DFT results

Q: What does DFT-r2SCAN give for PbCuOSe in P4/nmm?
A: The lowest plasma energy Ep over electric-field directions is 0.78 eV, the second-highest principal plasma energy divided by the highest is 1, the flat-surface absorptance averaged over the solar spectrum is 65 %, the daylight transmittance at a film thickness of 200 nm is 13 %, the −ε′/ε″ (555 nm) is 0.00 and the reflectivity at 555 nm is 15 %.

Q: What does DFT-HSE06 give for CdAu2SnSe4 in C2/c?
A: The calculated bandgap energy is 0.5 eV.

Q: What does DFT-r2SCAN give for CoNi2Ga2Ge in Cmmm?
A: The density is 7.83 g/cm³, the energy above the convex hull of competing phases is 14 meV/atom, the cohesion energy is 4.22 eV/atom and the electronic density of states at the Fermi level N(EF) is 0.34 per eV per atom.

Experiment gives BiOCl (bismoclite, P4/nmm) a density of 7.5 g/cm³.
Task: estimate the r2SCAN+rVV10 result for bismuth oxychloride in P4/ncc.
Answer: density 6.94 g/cm³, energy above the convex hull of competing phases 36 meV/atom and cohesion energy 3.70 eV/atom

Q: What does DFT-r2SCAN give for V5O4S in P6_3/mmc?
A: The net magnetic moment μ is 0.0 μB per atom.

Task: estimate the DFT-r2SCAN result for Sc2B4O9 in C2.
Answer: cell volume per atom 11 Å^3/atom

Q: What does DFT-HSE06 give for Lu2O2(O2) in C2/m?
A: The calculated bandgap energy is 5.9 eV.

Task: estimate the DFT-r2SCAN result for ZnInSe2 in P3m1.
Answer: calculated direct gap Eg^dir 1.33 eV

Task: estimate the Boltzmann equation in r2SCAN+rVV10 result for AgCd2AlSe4 in I-42m.
Answer: relative coherence contribution to the lattice thermal conductivity at 300 K (BTE, r2SCAN) 6.31 %, κL,max/κL,min (r2SCAN+vdW, 300 K) 1, lowest directional κL at 300 K (r2SCAN+vdW) 1.61 W m-1 K-1, mean fractional phonon linewidth ⟨Γ/ω⟩ at T = 300 K from vdW-corrected r²SCAN 3.8 % and BTE-calculated mean phonon thermal conductivity κph at 300 K using the r²SCAN functional 1.63 W m-1 K-1

Task: estimate the PBEsol, with the gap widened to HSE06's result for WMoSe4 in P-6m2 (carriers: holes).
Answer: high-frequency dielectric constant with the band gap corrected to the HSE06 value 12.5 and ε_static (Eg widened to the HSE06 value) 12.9

Task: estimate the r2SCAN+U result for molybdenum pentoxide in Cmm2.
Answer: maximum local magnetic moment 0.40 μ_B, Js 0.00 T and energy change from FM to the most stable non-FM ordering -125 meV per magnetic atom

Task: estimate the HSE06+D3 result for BiGaTe2 in R-3m.
Answer: calculated direct gap Eg^dir 0.21 eV, density 7.66 g/cm³ and energy above the convex hull of competing phases 81 meV/atom